Simulation summary

OH-terminated m-HfO2(-111) (terminal OH: 2.3 nm⁻², bridging OH: 2.3 nm⁻²), surface O atom (bonded to 3 Hf, and to Zr of the adsorbate; 1.3 Å below the adsorbate-free surface's top heavy atom) beside reacted Zr(NMe2)4 (split into C6H18N3Zr (on Hf and O) and C2H7N (with H from the slab, with no bond to the surface)), coverage 0.76 per nm² | r²SCAN on r²SCAN+rVV10 geometries (remark: other products may be lower) | net Bader charge of the oxygen atom in the ground state: -1.37 e | O Bader charge (core-hole state, incl. hole charge): -0.84 e
hydroxylated α-cristobalite SiO2(101) (single silanols, 4.9 OH/nm²), surface O atom (bonded to Si, and to Si of the adsorbate; 0.4 Å below the adsorbate-free surface's top heavy atom) beside the adsorbed product of the step O-SiCl3* + NH3 → O-SiCl2(NH2)* + HCl (earlier: SiCl4 binds at O-H and loses Cl as HCl), coverage 0.61 per nm² | r²SCAN on r²SCAN+rVV10 geometries (remark: the product may have lower forms) | net Bader charge of the oxygen atom in the ground state: -1.63 e | O Bader charge (core-hole state, incl. hole charge): -0.91 e
amorphous InGaZnO4 with 6.9 OH groups/nm², surface O atom (bonded to 3 Ga; 2.6 Å below the adsorbate-free surface's top heavy atom) beside intact adsorbed AlMe2Cl, coverage 0.86 per nm² | r²SCAN on r²SCAN+rVV10 geometries (remark: one small patch, and a learned potential made the glass; the surface is metastable, as it has a lower form; a bond of the surface opens) | net Bader charge of the oxygen atom in the ground state: -1.30 e | O Bader charge (core-hole state, incl. hole charge): -0.79 e
bare MgO(100), surface O atom (bonded to 4 Mg, and to Si of the adsorbate; 0.5 Å above the adsorbate-free surface's top heavy atom) beside the adsorbed product of the step SiMe3(NMe2) → SiMe3* + NMe2*, coverage 0.71 per nm² | r²SCAN on r²SCAN+rVV10 geometries (remark: the product may have lower forms) | net Bader charge of the oxygen atom in the ground state: -1.70 e | O Bader charge (core-hole state, incl. hole charge): -0.98 e
β-Ga2O3 (space group C2/m), P on Ga's site, charge +2, on the Ga site with 4 O at 1.84 to 1.87 Å, atom: O with 1 P at 1.55 Å and 1 Ga at 2.14 Å, 1.6 Å from the defect | r²SCAN | net Bader charge on O in the ground state: -1.50 e | change in O Bader charge relative to the perfect crystal: -0.19 e
monoclinic ZrO2 (space group P21/c), vacancy-Ga pair (V_{O}–Ga_{Zr}), charge -1, on the O site with 3 Zr at 2.05 to 2.16 Å, atom: O with 1 Ga at 2.08 Å and 3 Zr at 2.20 to 2.27 Å, 2.1 Å from the defect | r²SCAN | net Bader charge on O in the ground state: -1.34 e | change in O Bader charge relative to the perfect crystal: 0.02 e
amorphous Al2O3 with 7.2 OH groups/nm², surface O atom (bonded to 2 Al, and to Hf of the adsorbate; 1.3 Å below the adsorbate-free surface's top heavy atom) beside the adsorbed product of the step O-H* + HfCl4 → O-HfCl3* + HCl, coverage 0.90 per nm² | r²SCAN on r²SCAN+rVV10 geometries (remark: one small patch, and a learned potential made the glass; the surface is metastable, as it has a lower form; the product may have lower forms) | net Bader charge of the oxygen atom in the ground state: -1.49 e | O Bader charge (core-hole state, incl. hole charge): -0.87 e
cubic Sc2O3 (space group Ia-3), H-vacancy pair (H_{i}–V_{Sc}), charge -2, on the Sc site with 6 O at 2.08 to 2.16 Å, atom: O with 3 Sc at 1.97 to 2.06 Å, 2.4 Å from the defect | r²SCAN | net Bader charge on O in the ground state: -1.31 e | change in O Bader charge relative to the perfect crystal: 0.07 e
bare Mo(110), O atom (in MoO2; bonded to Mo, and to 2 Mo of the surface) of the adsorbed product of the step MoO2Cl* → MoO2* + Cl* (earlier: MoO2Cl2 dissociates at its bond to Cl), coverage 0.89 per nm² | r²SCAN on r²SCAN+rVV10 geometries (remark: the product may have lower forms) | net Bader charge of the oxygen atom in the ground state: -1.10 e | O Bader charge (core-hole state, incl. hole charge): -0.77 e | screening electrons gained by the adsorbate with the core hole (Bader count, which overstates charge transfer): 0.78
(2×2)-O_fcc/Ir(111) at θ_O = 0.25, O atom (in CHO; bonded to C, and to Ir of the surface) of reacted HCHO (split into CHO (on Ir and O) and H (on Ir)), coverage 0.98 per nm² | r²SCAN on r²SCAN+rVV10 geometries (remark: other products may be lower) | net Bader charge of the oxygen atom in the ground state: -1.11 e | O Bader charge (core-hole state, incl. hole charge): -0.70 e | screening electrons gained by the adsorbate with the core hole (Bader count, which overstates charge transfer): 0.60
gaseous tetramethoxysilane (Si(OMe)4), O atom (bonded to C and Si; one of 4 alike), isolated molecule | r²SCAN on r²SCAN+rVV10 geometries | net Bader charge of the oxygen atom in the ground state: -1.38 e | O Bader charge (core-hole state, incl. hole charge): -0.76 e
0.25 ML O(hcp)/Ru(0001)-(2×2), surface O atom (bonded to 3 Ru, and to Zr of the adsorbate; 0.1 Å above the adsorbate-free surface's top heavy atom) beside intact adsorbed ZrCp(NMe2)3, coverage 0.99 per nm² | r²SCAN on r²SCAN+rVV10 geometries | net Bader charge of the oxygen atom in the ground state: -1.05 e | O Bader charge (core-hole state, incl. hole charge): -0.75 e
rutile GeO2 (space group P42/mnm), missing O atom (V_{O}), charge +2, atom: O with 3 Ge at 1.82 to 2.14 Å, 2.2 Å from the defect | r²SCAN | net Bader charge on O in the ground state: -1.25 e | change in O Bader charge relative to the perfect crystal: 0.04 e
TiN(111), with a full layer of O in the places of the next N, and H on one O in three, O atom (bonded to 3 Ti of the surface) of reacted OH (split into O (on Ti) and H2O (with OH from the slab, with no bond to the surface)), coverage 1.08 per nm² | r²SCAN on r²SCAN+rVV10 geometries (remark: an idealized termination; other products may be lower) | net Bader charge of the oxygen atom in the ground state: -1.19 e | O Bader charge (core-hole state, incl. hole charge): -0.79 e | screening electrons gained by the adsorbate with the core hole (Bader count, which overstates charge transfer): 0.60
(NH2 + H)/Si(100)-(2×1) (one pair per dimer, all NH2 on one side of the row), O atom (in H2O, which has no bond to the surface; bonded to 2 H; accepting an H bond from N, donating an H bond to N) of reacted H2O2 (split into H2O (with no bond to the surface) and O (on Si)), coverage 0.85 per nm² | r²SCAN on r²SCAN+rVV10 geometries (remark: other products may be lower) | net Bader charge of the oxygen atom in the ground state: -1.29 e | O Bader charge (core-hole state, incl. hole charge): -0.80 e | screening electrons gained by the adsorbate with the core hole (Bader count, which overstates charge transfer): 0.18
monoclinic HfO2(010) sandwiched between TiN(001) electrodes with an excess of 3.7 O atoms/nm², O atom (bonded to 1 Ti at 2.08 Å and 3 Hf at 2.19 to 2.25 Å; 2.8 Å from the defect's centre; 2.1 Å into the monoclinic HfO2(010) from the electrode's outer plane) at an O vacancy (2.0 Å into the monoclinic HfO2(010) from the electrode's outer plane) in a stack | r²SCAN (remark: one small model of the interface; includes a wider rearrangement of the stack; atoms move off their sites; the defect has rebonded away from its first site) | ground-state net Bader charge on the oxygen atom: -1.37 e | electron gain on the core-hole atom in bands within about 1 eV of the Fermi level: -0.01